{"formula": "Ge4Sb2S7", "sg": "R-3m", "case": "-2% uniaxial strain along [1-100]", "xc": "rev-vdW-DF2", "energy difference ΔE with respect to the unstrained lattice [meV per atom]": 2.519, "applied uniaxial stress (σ > 0 for tension) [GPa]": -1.810}
{"formula": "SiO2", "sg": "P212121", "lab value": "SiO2 (quartz, P3121): band gap = 9.0 eV (approximate)", "xc": "hybrid DFT (HSE06)", "calculated band-gap energy [eV]": 7.4}
{"formula": "Ca2FeTaO6", "sg": "P4/mmm", "xc": "DFT (r2SCAN)", "remark": "doubtful: the k-mesh, or the interpolation on it, may be too coarse", "max. atomic spin moment m_s [μB]": 3.999}
{"formula": "V3Te4", "sg": "C2/m", "case": "shear strain of +3% between the [100] and [010] directions", "xc": "DFT-PBEsol", "magnetization M [μB/atom]": 0.3}
{"formula": "Cu3IrGa8", "sg": "Pm-3m", "xc": "PET-OMat-S (machine-learned potential)", "volume [Å^3/atom]": 17}
{"formula": "Ti2Ta2Ru2Co3Ni3", "sg": "P1", "xc": "HSE12s", "remark": "doubtful: it includes the strain energy of another functional's geometry", "energy per atom referenced to the R3m atomic arrangement [meV per atom]": 4.431}
{"formula": "Hf3InO", "sg": "Cmcm", "case": "-1.5% biaxial strain in the (001) plane", "xc": "DFT (r2SCAN)", "density of states within about 0.2 eV of the Fermi energy [states/eV per atom]": 0.412, "energy difference ΔE with respect to the unstrained lattice [meV per atom]": 7.280, "half-trace of the in-plane stress tensor (compression negative) [GPa]": -4.634}
{"formula": "Ba2SrI6", "sg": "P-62m", "xc": "AM05", "calculated E_g (direct) [eV]": 2.870}
{"formula": "Mg2Cd6S5Se3", "sg": "P3m1", "case": "on the lattice of Mg2Zn6S5Se3", "xc": "r2SCANh", "calculated band-gap energy [eV]": 2.2}
{"formula": "ZrMoWN3", "sg": "Imm2", "case": "on the lattice of ZrMoCrN3", "xc": "DFT (r2SCAN)", "density of states within about 0.2 eV of the Fermi energy [states/eV per atom]": 0.441}
{"formula": "Eu4La4Sb3As", "sg": "Amm2", "xc": "DFT-PBEsol", "crystal density [g cm⁻³]": 7.315, "mean nearest-neighbor separation [Å]": 3.159, "a-axis length [Å]": 6.456, "unit-cell edge length b [Å]": 6.450, "unit-cell edge length c [Å]": 17.48, "average first-shell bond length around the Eu site [Å]": 3.578}
{"formula": "IrCo4", "sg": "C2/m", "case": "-2.4% strain applied along the [100] axis", "xc": "DFT-PBEsol", "volume [Å^3/atom]": 11}